Calculated properties

monoclinic Br₂ClHK₄ (P2/m), substitutional oxygen on the chlorine site, 1 of 4 replaced by HSE → calculated largest Eg near the Fermi energy 2.488 eV, calculated ε(lowest unoccupied) − ε(highest occupied) 2.316 eV, net spin magnetic moment per cell 1 μ_B